Computed values

When Rb2Ba6Sb5HO (I4/mcm) is calculated with HSE06, the computed smallest direct band-gap energy Eg,dir is 1.60 eV, the computed band gap including spin-orbit coupling is 1.42 eV and the computed direct gap Eg,dir with spin-orbit coupling included is 1.55 eV.
When monoclinic Sr2LaTaO6 (P21/c) is calculated with r²SCAN, the lanthanum 5d occupation number per atom is 1.2, the occupied La 5d band center relative to the valence band maximum is -2.17 eV, the lanthanum 4f occupation number per atom is 0.3, the occupied La 4f band center relative to the valence band maximum is -1.13 eV, the tantalum 5d occupation number per atom is 2.3 and the occupied Ta 5d band center relative to the valence band maximum is -3.04 eV.
We ran r2SCAN+rVV10 on monoclinic C10H10Cl2N2S2Zn (C2/c) and found that its effective mass of holes at an angle of 20° to [101] is 2.5 m0 and its effective mass of holes at an angle of 2° to [10−1] is 3.6 m0.
We ran HSE06 on orthorhombic YbIn2S4 (Cccm) and found that its computed smallest direct band-gap energy Eg,dir is 1.54 eV, its computed band gap including spin-orbit coupling is 0.95 eV and its computed direct gap Eg,dir with spin-orbit coupling included is 0.96 eV.
We ran r²SCAN on tetragonal Ca2FeIr3Si4 (P-4m2) and found that its mean atoms-in-molecules (AIM) basin volume for Ca is 12.4 Å³, its mean atoms-in-molecules (AIM) basin volume for Fe is 13.7 Å³, its mean atoms-in-molecules (AIM) basin volume for Ir is 26.0 Å³ and its mean atoms-in-molecules (AIM) basin volume for Si is 12.2 Å³.
When Ba4Cr2NbS9 (P321) is calculated with r²SCAN, the volume per atom is 24.2 A^3/atom.
When tetragonal ordered SrIn0.5Ga3.5 (P-4m2) is calculated with r²SCAN, the real relative permittivity (n² − k²) at 633 nm is 1.5 and the imaginary part of the relative permittivity at 633 nm is 28.
We ran HSE06 on monoclinic AsSeS (C2/m) and found that its computed electronic band gap is 0.72 eV.
We ran r²SCAN on Y12Cu5Bi (Immm) and found that its PDOS(EF) of yttrium 4d orbitals per eV per atom of Y is 0.91, its PDOS(EF) of copper 3d orbitals per eV per atom of Cu is 0.099, its PDOS(EF) of bismuth 6s orbitals per eV per atom of Bi is 0.022 and its PDOS(EF) of bismuth 6p orbitals per eV per atom of Bi is 0.11.
When Cu3Ir3S8 (R-3m) is calculated with r²SCAN, the colour parameter L* is 63, the redness (a*) is -1, the b* (CIELAB color) is -2 and the C*ab is 2.
When C12H16FNO5 (P21) is calculated with r2SCAN+rVV10, the Vzz(N) is -9.73 ×10²¹ V/m², the quadrupole asymmetry parameter for nitrogen is 0.32, the unsigned quadrupole coupling constant (QCC) of N is 4.81 MHz, the highest-frequency N NQR line is 3.99 MHz, the Vzz(F) is 27.2 ×10²¹ V/m² and the quadrupole asymmetry parameter for fluorine is 0.17.
When orthorhombic Mg5Pd6Sn (Cmmm) is calculated with r²SCAN, the palladium 4d occupation number per atom is 9.6, the barycentre of the filled part of the Pd 4d band referenced to the Fermi energy is -3.30 eV, the tin 5s occupation number per atom is 1.4, the barycentre of the filled part of the Sn 5s band referenced to the Fermi energy is -8.26 eV, the tin 5p occupation number per atom is 3.2 and the barycentre of the filled part of the Sn 5p band referenced to the Fermi energy is -3.72 eV.